Computed values

LAK on r2SCAN geometries predicts that an O atom (bonded to 1 Ga and 2 Zn; 3.45 Å from the defect) at an O vacancy holding two H (charge +2; as one H on metal and a hydroxyl; the missing O was bonded to 2 In and 1 Ga; nearest metals Ga at 1.7 Å, In at 2.0 Å, In at 2.3 Å, In at 3.6 Å and Zn at 4.6 Å) in amorphous InGaZnO4 of low density (4.75 g/cm³) (remark: such values missed their lab check; a learned potential made the glass) has a ¹⁷O NMR quadrupolar coupling parameter C_Q of 4.93 MHz.